aqueous equilibrium [CrO2F3]⁻ + HF ⇌ [CrOF4(OH)]⁻ by ωB97M-V/SMD//B3LYP-D4 with no outer waters (remark: not checked against measurements, and ωB97M-V/SMD's mean absolute error on binding constants is 8.1 log units) -> log10 of the equilibrium constant at 25 °C -22.3, standard Gibbs energy of reaction at 25 °C 127.3 kJ/mol